DFT results

Ba2SrMgSe2S2 (space group P2/m), 2 + 2 superlattice; MACE-MPA-0 (machine-learned potential); volume per atom: 29.8 Å³ per atom
Zn₂InGaP₂O₂ (space group Pm), 1:1 superlattice; DFT (r2SCAN); volume per atom: 16.7 Å³ per atom
MnCu5 (space group Amm2); DFT (r2SCAN) (remark: not the ground state); volume per atom: 12.1 Å³ per atom
Ti₆NiPt (space group Pm3̄), 1:1 superlattice; EAM (force field); volume per atom: 16.7 Å³ per atom
CdTi₂C (space group R3̄m); DFT (LDA); volume per atom: 14.1 Å³ per atom
TaCuNiPd (space group P2₁/m), 1:1 superlattice; PET-OMat-S (machine-learned potential); volume per atom: 13.8 Å³ per atom
Cu3Ag3Sn2 (space group P21/m), 2 + 2 superlattice; DFT (r2SCAN); volume per atom: 16.6 Å³ per atom
Hf₃Ti₃Al₂ (space group P2₁/m), 2:2 superlattice; DFT (PBEsol); volume per atom: 18.1 Å³ per atom
Hf₂CrZn (space group P4/mmm); r2SCAN+rVV10; volume per atom: 17.0 Å³ per atom
Ba₂CrWNi₂As₄ (space group C222), 2:2 superlattice; DFT (PBEsol); volume per atom: 20.4 Å³ per atom
Sn6TeSe (space group Pmmm), 1 + 1 superlattice; rMS-RPBEl; volume per atom: 28.7 Å³ per atom
FeNiAu₂ (space group P4mm); PET-OMat-S (machine-learned potential); volume per atom: 14.7 Å³ per atom